Relaxed structures from a DFT study of these cases:
- a 2-atom In cluster on β-Si3N4(10-10) with 4.5 NH2 and 4.5 NH per nm²
- a single In adatom on β-Si3N4(10-10) with 4.5 NH2 and 4.5 NH per nm²
- a 3-atom In cluster on β-Si3N4(10-10) with 4.5 NH2 and 4.5 NH per nm²
- a 4-atom In cluster on β-Si3N4(10-10) with 4.5 NH2 and 4.5 NH per nm²
- a 5-atom In cluster on β-Si3N4(10-10) with 4.5 NH2 and 4.5 NH per nm²
- a 6-atom In cluster on β-Si3N4(10-10) with 4.5 NH2 and 4.5 NH per nm²

They can include metastable forms and reference structures, such as a clean host or a free molecule. Learned potentials proposed many of the starting structures, and made any amorphous part.

A slab (H30In4N54Si36), relaxed in PBEsol with the first 48 atoms held:
124
Lattice="11.5584 0 0 -1.5723 11.451 0 0 0 27.6" pbc="T T F"
H 10.956 0.417 2
H 8.768 2.326 2
H 6.58 4.234 2
H 4.391 6.142 2
H 2.203 8.051 2
H 0.014 9.96 2
H 4.838 0.961 3.159
H 2.649 2.87 3.159
H 0.461 4.778 3.159
H 9.831 6.686 3.159
H 7.642 8.595 3.159
H 5.454 10.504 3.159
Si 10.872 0.317 3.477
Si 8.683 2.225 3.477
Si 6.495 4.134 3.477
Si 4.306 6.042 3.477
Si 2.118 7.951 3.477
Si -0.071 9.859 3.477
N 5.232 0.477 3.956
N 9.247 0.663 3.975
N 3.044 2.386 3.956
N 7.058 2.571 3.975
N 0.855 4.294 3.956
N 4.87 4.48 3.975
N 10.225 6.203 3.956
N 2.681 6.388 3.975
N 8.037 8.111 3.956
N 0.493 8.297 3.975
N 5.848 10.02 3.956
N 9.863 10.205 3.975
N 0.355 1.511 4.179
N 9.725 3.42 4.179
N 7.536 5.328 4.179
N 5.348 7.237 4.179
N 3.159 9.145 4.179
N 0.971 11.054 4.179
Si 1.998 1.186 4.629
Si -0.19 3.095 4.629
Si 9.18 5.004 4.629
Si 6.991 6.912 4.629
Si 4.803 8.82 4.629
Si 2.614 10.729 4.629
Si 6.138 1.516 4.997
Si 3.95 3.425 4.997
Si 1.761 5.333 4.997
Si -0.427 7.242 4.997
Si 8.943 9.15 4.997
Si 6.754 11.059 4.997
N 0.686 6.322 5.948
N 7.259 0.605 5.955
N 5.065 2.508 5.953
N 2.875 4.412 5.951
N 10.061 8.238 5.952
N 7.877 10.153 5.955
N 2.121 1.274 6.362
N -0.072 3.184 6.361
N 9.302 5.099 6.36
N 7.117 7.01 6.365
N 4.928 8.916 6.366
N 2.74 10.822 6.366
Si 3.258 0.376 7.327
Si 1.079 2.293 7.315
Si 10.441 4.204 7.314
Si 8.249 6.104 7.323
Si 6.058 8.012 7.328
Si 3.87 9.917 7.33
Si 7.394 0.751 7.684
Si 5.207 2.668 7.68
Si 3.026 4.567 7.678
Si 0.833 6.469 7.672
Si 10.205 8.379 7.681
Si 8.019 10.288 7.686
N 6.851 2.338 8.144
N 2.473 6.148 8.138
N 0.291 8.049 8.148
N 9.045 0.427 8.174
N 4.668 4.255 8.152
N 9.666 9.963 8.159
N 4.171 1.453 8.298
N 1.976 3.366 8.298
N -0.225 5.28 8.305
N 9.15 7.181 8.326
N 6.976 9.082 8.324
N 4.794 10.984 8.313
N 0.185 1.272 8.415
N 9.547 3.185 8.412
N 7.364 5.081 8.417
N 5.166 6.995 8.426
N 2.982 8.902 8.442
N 0.8 10.812 8.438
Si 10.11 1.617 8.838
Si 7.903 3.499 8.877
Si 5.729 5.412 8.898
Si 3.52 7.308 8.879
Si 1.327 9.223 8.891
Si -0.851 11.143 8.891
H 9.486 6.736 9.183
H 7.33 8.626 9.167
H 5.062 10.595 9.217
H 4.245 1.215 9.286
H 2.001 3.164 9.302
H -0.081 4.991 9.28
N 10.053 1.56 10.622
N 7.827 3.201 10.589
N 5.677 5.137 10.608
N 3.368 6.975 10.568
N 1.01 9.059 10.587
N -1.118 11.06 10.608
H 10.419 0.636 10.937
H 9.081 1.792 10.922
H 6.87 3.366 10.932
H 2.529 6.491 10.9
H 4.786 5.481 10.996
H 0.945 8.107 10.957
H -0.792 10.149 10.959
H 0.992 0.329 11.115
H 8.445 3.829 11.127
H 6.441 5.589 11.116
H 1.557 9.635 11.228
H 3.693 7.649 11.259
In -0.195 3.105 11.627
In 10.456 5.683 12.458
In 2.472 2.824 12.578
In 1.456 5.277 13.467

A slab (H30In4N54Si36), relaxed in rev-vdW-DF2 with the first 48 atoms held:
124
Lattice="11.5584 0 0 -1.5723 11.451 0 0 0 27.6" pbc="T T F"
H 10.956 0.417 2
H 8.768 2.326 2
H 6.58 4.234 2
H 4.391 6.142 2
H 2.203 8.051 2
H 0.014 9.96 2
H 4.838 0.961 3.159
H 2.649 2.87 3.159
H 0.461 4.778 3.159
H 9.831 6.686 3.159
H 7.642 8.595 3.159
H 5.454 10.504 3.159
Si 10.872 0.317 3.477
Si 8.683 2.225 3.477
Si 6.495 4.134 3.477
Si 4.306 6.042 3.477
Si 2.118 7.951 3.477
Si -0.071 9.859 3.477
N 5.232 0.477 3.956
N 9.247 0.663 3.975
N 3.044 2.386 3.956
N 7.058 2.571 3.975
N 0.855 4.294 3.956
N 4.87 4.48 3.975
N 10.225 6.203 3.956
N 2.681 6.388 3.975
N 8.037 8.111 3.956
N 0.493 8.297 3.975
N 5.848 10.02 3.956
N 9.863 10.205 3.975
N 0.355 1.511 4.179
N 9.725 3.42 4.179
N 7.536 5.328 4.179
N 5.348 7.237 4.179
N 3.159 9.145 4.179
N 0.971 11.054 4.179
Si 1.998 1.186 4.629
Si -0.19 3.095 4.629
Si 9.18 5.004 4.629
Si 6.991 6.912 4.629
Si 4.803 8.82 4.629
Si 2.614 10.729 4.629
Si 6.138 1.516 4.997
Si 3.95 3.425 4.997
Si 1.761 5.333 4.997
Si -0.427 7.242 4.997
Si 8.943 9.15 4.997
Si 6.754 11.059 4.997
N 7.259 0.603 5.958
N 5.065 2.507 5.956
N 2.877 4.413 5.954
N 0.687 6.321 5.952
N 10.06 8.235 5.957
N 7.875 10.15 5.96
N 2.111 1.273 6.367
N -0.081 3.181 6.366
N 9.292 5.094 6.365
N 7.11 7.007 6.369
N 4.922 8.916 6.369
N 2.733 10.824 6.37
Si 3.256 0.382 7.336
Si 1.075 2.297 7.325
Si 10.438 4.207 7.324
Si 8.246 6.107 7.332
Si 6.057 8.015 7.335
Si 3.869 9.924 7.336
Si 7.401 0.76 7.689
Si 5.212 2.677 7.686
Si 3.031 4.576 7.684
Si 0.839 6.478 7.678
Si 10.213 8.386 7.688
Si 8.027 10.297 7.693
N 6.86 2.351 8.142
N 2.482 6.16 8.141
N 9.055 0.44 8.175
N 4.676 4.267 8.159
N 0.302 8.062 8.152
N 9.677 9.976 8.159
N 4.171 1.464 8.303
N 1.983 3.372 8.301
N -0.215 5.282 8.305
N 9.157 7.186 8.321
N 6.977 9.093 8.319
N 4.793 10.998 8.311
N 0.191 1.285 8.444
N 9.553 3.199 8.445
N 7.37 5.096 8.45
N 5.173 7.01 8.452
N 2.988 8.917 8.461
N 0.805 10.826 8.463
Si 10.112 1.626 8.864
Si 7.904 3.507 8.898
Si 5.731 5.424 8.922
Si 3.523 7.32 8.895
Si 1.333 9.235 8.91
Si -0.847 11.152 8.911
H 7.197 8.735 9.247
H 4.13 1.321 9.311
H 1.941 3.231 9.313
H -0.151 5.059 9.302
H 9.377 6.828 9.251
H 4.92 10.717 9.281
N 7.798 3.186 10.608
N 5.665 5.142 10.636
N 3.356 6.99 10.584
N 1.018 9.057 10.608
N -1.123 11.038 10.63
N 10.051 1.554 10.651
H 6.835 3.3 10.942
H 2.521 6.503 10.915
H 10.412 0.636 10.973
H 9.084 1.765 10.964
H 4.779 5.472 11.033
H 0.959 8.107 10.98
H -0.831 10.115 10.973
H 0.996 0.28 11.159
H 8.382 3.814 11.177
H 6.43 5.574 11.161
H 3.681 7.656 11.281
H 1.551 9.639 11.256
In -0.178 3.132 11.685
In 10.454 5.761 12.501
In 2.571 2.905 12.568
In 1.5 5.369 13.548

A slab (H30In5N54Si36, net moment 1 μB), relaxed in r2SCAN+rVV10 with the first 48 atoms held:
125
Lattice="11.5584 0 0 -1.5723 11.451 0 0 0 27.6" pbc="T T F"
H 10.956 0.417 2
H 8.768 2.326 2
H 6.58 4.234 2
H 4.391 6.142 2
H 2.203 8.051 2
H 0.014 9.96 2
H 4.838 0.961 3.159
H 2.649 2.87 3.159
H 0.461 4.778 3.159
H 9.831 6.686 3.159
H 7.642 8.595 3.159
H 5.454 10.504 3.159
Si 10.872 0.317 3.477
Si 8.683 2.225 3.477
Si 6.495 4.134 3.477
Si 4.306 6.042 3.477
Si 2.118 7.951 3.477
Si -0.071 9.859 3.477
N 5.232 0.477 3.956
N 9.247 0.663 3.975
N 3.044 2.386 3.956
N 7.058 2.571 3.975
N 0.855 4.294 3.956
N 4.87 4.48 3.975
N 10.225 6.203 3.956
N 2.681 6.388 3.975
N 8.037 8.111 3.956
N 0.493 8.297 3.975
N 5.848 10.02 3.956
N 9.863 10.205 3.975
N 0.355 1.511 4.179
N 9.725 3.42 4.179
N 7.536 5.328 4.179
N 5.348 7.237 4.179
N 3.159 9.145 4.179
N 0.971 11.054 4.179
Si 1.998 1.186 4.629
Si -0.19 3.095 4.629
Si 9.18 5.004 4.629
Si 6.991 6.912 4.629
Si 4.803 8.82 4.629
Si 2.614 10.729 4.629
Si 6.138 1.516 4.997
Si 3.95 3.425 4.997
Si 1.761 5.333 4.997
Si -0.427 7.242 4.997
Si 8.943 9.15 4.997
Si 6.754 11.059 4.997
N 7.246 0.595 5.944
N 5.058 2.504 5.943
N 2.874 4.421 5.947
N 10.064 8.241 5.95
N 7.866 10.138 5.946
N 0.693 6.333 5.954
N 2.119 1.272 6.355
N -0.071 3.174 6.357
N 9.297 5.079 6.36
N 7.121 6.993 6.361
N 4.927 8.897 6.356
N 2.74 10.814 6.356
Si 3.24 0.355 7.301
Si 1.043 2.253 7.311
Si 10.411 4.149 7.312
Si 8.227 6.065 7.318
Si 6.047 7.976 7.308
Si 3.863 9.895 7.301
Si 7.368 0.728 7.67
Si 5.184 2.63 7.668
Si 2.993 4.535 7.675
Si 0.811 6.445 7.684
Si 10.173 8.354 7.679
Si 7.981 10.267 7.672
N 9.001 0.391 8.135
N 6.816 2.304 8.132
N 4.624 4.203 8.14
N 2.445 6.11 8.181
N 0.25 8.018 8.186
N 9.614 9.926 8.156
N 4.138 1.423 8.302
N 1.953 3.323 8.303
N -0.238 5.233 8.288
N 9.158 7.121 8.332
N 2.956 8.844 8.345
N 6.949 9.047 8.293
N 0.76 10.762 8.345
N 4.753 10.965 8.307
N 0.148 1.215 8.372
N 9.524 3.12 8.385
N 7.337 5.029 8.385
N 5.154 6.931 8.369
Si 5.705 5.351 8.846
Si 3.532 7.282 8.832
Si 1.336 9.202 8.816
Si -0.867 11.095 8.839
Si 10.073 1.54 8.863
Si 7.892 3.448 8.872
H 9.693 6.542 8.977
H 2.318 2.868 9.132
H 4.461 1.009 9.166
H 0.011 4.868 9.202
H 7.193 8.698 9.214
H 5.093 10.542 9.16
N 5.609 5.055 10.533
N 9.995 1.214 10.552
N 7.823 3.131 10.558
N 3.51 7.228 10.592
N 1.319 9.118 10.569
N -0.925 10.844 10.561
H 9.056 1.358 10.912
H 4.694 4.929 10.944
H 2.765 7.856 10.905
H 0.401 9.477 10.858
H 9.692 11.065 10.892
H 6.923 3.364 10.962
H 4.389 7.579 10.963
H 1.993 9.776 10.957
H 1.266 0.024 11.068
H 10.618 1.79 11.115
H 8.548 3.58 11.112
H 6.205 5.574 11.165
In 8.877 7.843 11.437
In 1.204 3.658 11.714
In 10.564 5.42 11.945
In 2.751 5.88 12.711
In 0.511 7.663 12.904

A slab (H30In5N54Si36, net moment 1 μB), relaxed in r2SCAN+rVV10 with the first 48 atoms held:
125
Lattice="11.5584 0 0 -1.5723 11.451 0 0 0 27.6" pbc="T T F"
H 10.956 0.417 2
H 8.768 2.326 2
H 6.58 4.234 2
H 4.391 6.142 2
H 2.203 8.051 2
H 0.014 9.96 2
H 4.838 0.961 3.159
H 2.649 2.87 3.159
H 0.461 4.778 3.159
H 9.831 6.686 3.159
H 7.642 8.595 3.159
H 5.454 10.504 3.159
Si 10.872 0.317 3.477
Si 8.683 2.225 3.477
Si 6.495 4.134 3.477
Si 4.306 6.042 3.477
Si 2.118 7.951 3.477
Si -0.071 9.859 3.477
N 5.232 0.477 3.956
N 9.247 0.663 3.975
N 3.044 2.386 3.956
N 7.058 2.571 3.975
N 0.855 4.294 3.956
N 4.87 4.48 3.975
N 10.225 6.203 3.956
N 2.681 6.388 3.975
N 8.037 8.111 3.956
N 0.493 8.297 3.975
N 5.848 10.02 3.956
N 9.863 10.205 3.975
N 0.355 1.511 4.179
N 9.725 3.42 4.179
N 7.536 5.328 4.179
N 5.348 7.237 4.179
N 3.159 9.145 4.179
N 0.971 11.054 4.179
Si 1.998 1.186 4.629
Si -0.19 3.095 4.629
Si 9.18 5.004 4.629
Si 6.991 6.912 4.629
Si 4.803 8.82 4.629
Si 2.614 10.729 4.629
Si 6.138 1.516 4.997
Si 3.95 3.425 4.997
Si 1.761 5.333 4.997
Si -0.427 7.242 4.997
Si 8.943 9.15 4.997
Si 6.754 11.059 4.997
N 7.249 0.593 5.943
N 5.067 2.508 5.946
N 10.059 8.236 5.949
N 7.867 10.141 5.944
N 2.884 4.421 5.951
N 0.691 6.329 5.952
N 2.102 1.267 6.351
N -0.079 3.177 6.356
N 9.308 5.093 6.357
N 7.114 7.001 6.36
N 4.928 8.918 6.359
N 2.727 10.819 6.353
Si 3.236 0.365 7.306
Si 1.048 2.263 7.311
Si 10.43 4.176 7.315
Si 8.255 6.095 7.306
Si 6.068 8.022 7.307
Si 3.864 9.921 7.305
Si 7.387 0.737 7.663
Si 5.193 2.634 7.669
Si 3.002 4.541 7.678
Si 0.812 6.464 7.678
Si 10.189 8.384 7.676
Si 8.009 10.295 7.668
N 9.025 0.424 8.127
N 6.835 2.313 8.131
N 9.642 9.965 8.139
N 4.657 4.225 8.158
N 2.461 6.133 8.155
N 0.269 8.046 8.159
N 4.147 1.439 8.271
N 1.958 3.341 8.277
N -0.226 5.256 8.301
N 9.149 7.169 8.301
N 6.976 9.08 8.292
N 4.777 10.984 8.276
N 0.162 1.248 8.4
N 9.536 3.157 8.401
N 7.358 5.054 8.374
N 5.166 6.985 8.39
N 2.97 8.888 8.382
N 0.778 10.792 8.383
Si 7.897 3.469 8.839
Si 5.726 5.41 8.799
Si 3.525 7.316 8.809
Si 10.088 1.571 8.867
Si 1.331 9.223 8.855
Si -0.851 11.121 8.877
H -0.003 4.909 9.225
H 9.434 6.777 9.187
H 7.217 8.727 9.207
H 4.051 1.342 9.278
H 2.024 3.126 9.268
H 4.712 10.869 9.277
N 7.657 3.284 10.539
N 10.006 1.264 10.556
N 5.615 5.307 10.568
N 3.411 7.119 10.574
N 1.312 8.974 10.571
N -0.896 10.823 10.57
H 7.137 2.493 10.9
H 6.24 4.543 10.866
H 2.513 7.553 10.854
H 0.374 9.098 10.943
H 9.094 1.257 10.987
H 5.979 6.142 11.019
H 9.746 11.017 10.96
H 10.656 1.774 11.147
H 4.128 7.647 11.066
H 1.893 9.651 11.061
H -0.225 11.383 11.092
H 8.362 3.574 11.202
In 3.469 4.955 11.447
In 4.152 1.835 12.125
In 1.533 3.037 12.464
In 5.303 3.785 14.057
In 2.74 4.953 14.412

A slab (H30In5N54Si36, net moment 1 μB), relaxed in r2SCAN+rVV10 with the first 48 atoms held:
125
Lattice="11.5584 0 0 -1.5723 11.451 0 0 0 27.6" pbc="T T F"
H 10.956 0.417 2
H 8.768 2.326 2
H 6.58 4.234 2
H 4.391 6.142 2
H 2.203 8.051 2
H 0.014 9.96 2
H 4.838 0.961 3.159
H 2.649 2.87 3.159
H 0.461 4.778 3.159
H 9.831 6.686 3.159
H 7.642 8.595 3.159
H 5.454 10.504 3.159
Si 10.872 0.317 3.477
Si 8.683 2.225 3.477
Si 6.495 4.134 3.477
Si 4.306 6.042 3.477
Si 2.118 7.951 3.477
Si -0.071 9.859 3.477
N 5.232 0.477 3.956
N 9.247 0.663 3.975
N 3.044 2.386 3.956
N 7.058 2.571 3.975
N 0.855 4.294 3.956
N 4.87 4.48 3.975
N 10.225 6.203 3.956
N 2.681 6.388 3.975
N 8.037 8.111 3.956
N 0.493 8.297 3.975
N 5.848 10.02 3.956
N 9.863 10.205 3.975
N 0.355 1.511 4.179
N 9.725 3.42 4.179
N 7.536 5.328 4.179
N 5.348 7.237 4.179
N 3.159 9.145 4.179
N 0.971 11.054 4.179
Si 1.998 1.186 4.629
Si -0.19 3.095 4.629
Si 9.18 5.004 4.629
Si 6.991 6.912 4.629
Si 4.803 8.82 4.629
Si 2.614 10.729 4.629
Si 6.138 1.516 4.997
Si 3.95 3.425 4.997
Si 1.761 5.333 4.997
Si -0.427 7.242 4.997
Si 8.943 9.15 4.997
Si 6.754 11.059 4.997
N 7.25 0.594 5.945
N 5.067 2.511 5.948
N 0.692 6.328 5.95
N 10.056 8.234 5.946
N 7.867 10.14 5.945
N 2.884 4.423 5.953
N 2.104 1.265 6.354
N -0.076 3.175 6.357
N 9.313 5.095 6.355
N 7.115 7.006 6.358
N 4.921 8.914 6.356
N 2.722 10.811 6.353
Si 3.236 0.358 7.307
Si 1.05 2.262 7.315
Si 10.431 4.177 7.313
Si 8.255 6.097 7.303
Si 6.064 8.021 7.304
Si 3.86 9.914 7.308
Si 7.383 0.73 7.668
Si 5.195 2.638 7.672
Si 3.004 4.543 7.681
Si 0.812 6.465 7.675
Si 10.187 8.384 7.672
Si 8.01 10.295 7.669
N 9.024 0.422 8.134
N 6.834 2.31 8.138
N 0.267 8.047 8.142
N 9.645 9.968 8.133
N 4.656 4.226 8.172
N 2.457 6.129 8.164
N 4.149 1.437 8.268
N 1.956 3.346 8.284
N -0.226 5.256 8.301
N 9.151 7.167 8.296
N 6.974 9.082 8.282
N 4.771 10.978 8.278
N 0.166 1.248 8.408
N 9.538 3.156 8.4
N 7.356 5.048 8.356
N 5.161 6.987 8.385
N 2.967 8.881 8.388
N 0.784 10.79 8.399
Si 7.897 3.469 8.837
Si 5.731 5.415 8.8
Si 3.523 7.31 8.819
Si 10.089 1.57 8.867
Si 1.328 9.212 8.858
Si -0.849 11.117 8.881
H 0.041 4.876 9.199
H 9.421 6.788 9.192
H 4.143 1.268 9.266
H 2.08 3.087 9.259
H 7.085 8.829 9.252
H 4.713 10.852 9.282
N 7.676 3.293 10.538
N 10.014 1.272 10.561
N 5.676 5.371 10.571
N 3.412 7.125 10.586
N 1.273 8.918 10.564
N -0.905 10.806 10.572
H 2.488 7.516 10.841
H 7.089 2.559 10.917
H 6.303 4.617 10.88
H 6.068 6.23 10.949
H 0.334 9.06 10.928
H 9.102 1.268 10.994
H 9.744 11.01 10.972
H 4.077 7.74 11.055
H 1.883 9.541 11.094
H -0.204 11.301 11.118
H 10.673 1.763 11.151
H 8.393 3.559 11.197
In 3.645 5.065 11.704
In 3.33 2.262 11.811
In 5.309 0.086 12.116
In 4.836 1.82 14.296
In 4.993 4.623 14.275

A slab (H30In5N54Si36, net moment 1 μB), relaxed in r2SCAN+rVV10 with the first 48 atoms held:
125
Lattice="11.5584 0 0 -1.5723 11.451 0 0 0 27.6" pbc="T T F"
H 10.956 0.417 2
H 8.768 2.326 2
H 6.58 4.234 2
H 4.391 6.142 2
H 2.203 8.051 2
H 0.014 9.96 2
H 4.838 0.961 3.159
H 2.649 2.87 3.159
H 0.461 4.778 3.159
H 9.831 6.686 3.159
H 7.642 8.595 3.159
H 5.454 10.504 3.159
Si 10.872 0.317 3.477
Si 8.683 2.225 3.477
Si 6.495 4.134 3.477
Si 4.306 6.042 3.477
Si 2.118 7.951 3.477
Si -0.071 9.859 3.477
N 5.232 0.477 3.956
N 9.247 0.663 3.975
N 3.044 2.386 3.956
N 7.058 2.571 3.975
N 0.855 4.294 3.956
N 4.87 4.48 3.975
N 10.225 6.203 3.956
N 2.681 6.388 3.975
N 8.037 8.111 3.956
N 0.493 8.297 3.975
N 5.848 10.02 3.956
N 9.863 10.205 3.975
N 0.355 1.511 4.179
N 9.725 3.42 4.179
N 7.536 5.328 4.179
N 5.348 7.237 4.179
N 3.159 9.145 4.179
N 0.971 11.054 4.179
Si 1.998 1.186 4.629
Si -0.19 3.095 4.629
Si 9.18 5.004 4.629
Si 6.991 6.912 4.629
Si 4.803 8.82 4.629
Si 2.614 10.729 4.629
Si 6.138 1.516 4.997
Si 3.95 3.425 4.997
Si 1.761 5.333 4.997
Si -0.427 7.242 4.997
Si 8.943 9.15 4.997
Si 6.754 11.059 4.997
N 7.247 0.598 5.944
N 5.067 2.507 5.944
N 2.882 4.427 5.947
N 7.862 10.135 5.94
N 0.691 6.327 5.954
N 10.057 8.229 5.95
N 2.115 1.278 6.361
N -0.067 3.187 6.363
N 9.299 5.081 6.355
N 7.112 6.997 6.355
N 4.924 8.908 6.354
N 2.732 10.812 6.353
Si 3.233 0.343 7.3
Si 1.036 2.259 7.317
Si 10.416 4.165 7.317
Si 8.237 6.079 7.303
Si 6.051 7.997 7.304
Si 3.854 9.894 7.305
Si 7.374 0.727 7.668
Si 5.204 2.637 7.665
Si 2.999 4.552 7.675
Si 0.813 6.458 7.684
Si 10.181 8.365 7.68
Si 7.993 10.273 7.663
N 9.008 0.399 8.117
N 4.639 4.208 8.134
N 9.625 9.944 8.127
N 6.831 2.307 8.163
N 2.452 6.121 8.171
N 0.257 8.029 8.182
N 4.131 1.44 8.281
N 2.015 3.283 8.349
N -0.201 5.219 8.281
N 9.142 7.147 8.292
N 6.948 9.069 8.29
N 4.748 10.978 8.283
N 0.145 1.225 8.383
N 9.527 3.131 8.393
N 7.334 5.043 8.36
N 5.153 6.96 8.37
N 2.955 8.859 8.364
N 0.766 10.777 8.37
H 2.716 2.618 8.717
Si 5.703 5.384 8.816
Si 10.069 1.542 8.857
Si 7.902 3.483 8.865
Si 3.528 7.296 8.853
Si 1.329 9.212 8.857
Si -0.869 11.094 8.868
H 4.326 1.111 9.223
H 9.326 6.828 9.233
H 7.182 8.721 9.209
H 4.934 10.67 9.229
H -0.165 5.024 9.277
N 9.924 1.211 10.527
N 5.615 5.16 10.514
N -0.944 10.762 10.549
N 7.801 3.343 10.606
N 3.447 7.197 10.608
N 1.332 9.024 10.579
H 9.024 0.944 10.913
In 1.396 3.318 10.934
H 4.771 4.702 10.856
H 2.672 7.832 10.875
H 9.685 10.924 10.92
H 7.179 4.062 10.977
H 4.294 7.55 11.043
H 0.391 9.032 10.959
H 1.821 9.786 11.048
H 8.695 3.338 11.081
H 5.871 5.911 11.141
H -0.295 11.303 11.117
H 10.502 1.693 11.204
In 6.357 1.312 11.64
In 3.434 1.657 12.102
In 2.537 5.552 12.329
In 4.688 3.842 13.417

A slab (H30In5N54Si36, net moment 1 μB), relaxed in r2SCAN+rVV10 with the first 48 atoms held:
125
Lattice="11.5584 0 0 -1.5723 11.451 0 0 0 27.6" pbc="T T F"
H 10.956 0.417 2
H 8.768 2.326 2
H 6.58 4.234 2
H 4.391 6.142 2
H 2.203 8.051 2
H 0.014 9.96 2
H 4.838 0.961 3.159
H 2.649 2.87 3.159
H 0.461 4.778 3.159
H 9.831 6.686 3.159
H 7.642 8.595 3.159
H 5.454 10.504 3.159
Si 10.872 0.317 3.477
Si 8.683 2.225 3.477
Si 6.495 4.134 3.477
Si 4.306 6.042 3.477
Si 2.118 7.951 3.477
Si -0.071 9.859 3.477
N 5.232 0.477 3.956
N 9.247 0.663 3.975
N 3.044 2.386 3.956
N 7.058 2.571 3.975
N 0.855 4.294 3.956
N 4.87 4.48 3.975
N 10.225 6.203 3.956
N 2.681 6.388 3.975
N 8.037 8.111 3.956
N 0.493 8.297 3.975
N 5.848 10.02 3.956
N 9.863 10.205 3.975
N 0.355 1.511 4.179
N 9.725 3.42 4.179
N 7.536 5.328 4.179
N 5.348 7.237 4.179
N 3.159 9.145 4.179
N 0.971 11.054 4.179
Si 1.998 1.186 4.629
Si -0.19 3.095 4.629
Si 9.18 5.004 4.629
Si 6.991 6.912 4.629
Si 4.803 8.82 4.629
Si 2.614 10.729 4.629
Si 6.138 1.516 4.997
Si 3.95 3.425 4.997
Si 1.761 5.333 4.997
Si -0.427 7.242 4.997
Si 8.943 9.15 4.997
Si 6.754 11.059 4.997
N 7.255 0.596 5.947
N 5.069 2.509 5.947
N 2.883 4.422 5.947
N 0.69 6.322 5.947
N 10.059 8.233 5.949
N 7.874 10.139 5.949
N 2.09 1.263 6.357
N -0.08 3.189 6.356
N 9.294 5.101 6.356
N 7.105 7.016 6.356
N 4.912 8.928 6.357
N 2.712 10.818 6.355
Si 3.238 0.373 7.307
Si 1.051 2.286 7.308
Si 10.427 4.195 7.311
Si 8.238 6.105 7.308
Si 6.045 8.017 7.307
Si 3.853 9.923 7.312
Si 7.383 0.742 7.671
Si 5.197 2.648 7.672
Si 3.013 4.557 7.673
Si 0.828 6.464 7.67
Si 10.199 8.377 7.674
Si 8.007 10.288 7.673
N 9.027 0.42 8.133
N 0.285 8.046 8.132
N 6.839 2.322 8.152
N 4.657 4.232 8.158
N 2.47 6.139 8.154
N 9.655 9.965 8.154
N 4.159 1.438 8.269
N 1.975 3.348 8.273
N -0.214 5.261 8.281
N 9.157 7.17 8.28
N 6.969 9.078 8.279
N 4.773 10.986 8.288
N 0.154 1.273 8.407
N 9.534 3.177 8.4
N 7.338 5.074 8.381
N 5.137 6.991 8.376
N 2.959 8.91 8.404
N 0.78 10.809 8.412
Si 7.895 3.498 8.849
Si 5.707 5.427 8.832
Si -0.855 11.155 8.842
Si 10.07 1.59 8.855
Si 3.502 7.334 8.858
Si 1.313 9.226 8.859
H 2.136 3.054 9.233
H 4.038 1.38 9.277
H -0.14 5.021 9.262
H 9.142 7.007 9.276
H 6.795 9.049 9.273
H 4.473 11.074 9.25
N 9.957 1.283 10.554
N 7.734 3.359 10.558
N 5.605 5.322 10.602
N 3.407 7.191 10.568
N 1.025 9.075 10.558
N -0.917 11.08 10.608
H 9.023 1.146 10.914
H 7.119 2.647 10.936
H 1.057 8.132 10.921
H -0.587 10.165 10.925
H 9.693 11.303 10.923
H 6.504 5.049 10.995
H 5.251 6.195 10.989
H 2.885 6.443 11.01
H 3.437 8.015 11.147
H 10.461 1.92 11.168
H 8.535 3.507 11.154
H 1.563 9.685 11.168
In 2.019 1.192 11.687
In 4.154 3.741 11.711
In 1.31 3.977 11.785
In 4.72 0.916 12.373
In 6.345 2.955 13.78
